Within DFT (LDA), the (110) surface of MoNb2W (space group F-43m) (6.8 Å slab) is found to have a work function of 4.86 eV.

Within DFT-PBEsol, the (100) surface of MgN4Zr3 (space group I4/mmm) (6.8 Å slab) (remark: doubtful) is found to have a work function of 2.40 eV.

Within DFT (r2SCAN), the (100) surface of Pt4Ru5 (space group I4/mmm) (8.1 Å slab) is found to have a work function of 4.63 eV.

A (110) surface slab of Au4Ca5Pd (~8 Å thick, outermost Au replaced by Li) was studied in DFT (r2SCAN), where its work function equals 3.23 eV.